Li4CaMgSi2 (R3m), -1% biaxial strain in the (0001) plane by PBEsol → cell parameter a 4.444 Å, length of lattice vector c 25.60 Å, ρ_calc 1.688 g cm⁻³, avg. NN distance rNN 2.636 Å, minimum first-shell distance around Ca 2.845 Å, longest Ca–neighbour distance in the first coordination sphere 3.356 Å